Simulation summary

[DFT (r2SCAN)] CaSn2Bi2 (space group R-3m, no. 166): density of states within about 0.2 eV of the Fermi level = 0.067 states/eV per atom
[rev-vdW-DF2] MgLu2B6 (space group P6/mmm), P6/mmm order with 67% unlike pairs: theoretical band gap = 0.0 eV
[rVV10] C6Cl6 (space group P21/c), -0.5% biaxial strain in the (100) plane: theoretical band gap = 3.1 eV
[hybrid DFT (HSE06)] Ti5Mo4 (space group P-3m1, no. 164), (10-10) biaxial strain, ε∥ = +2.4%, ε⊥ = 0: theoretical band gap = 0.0 eV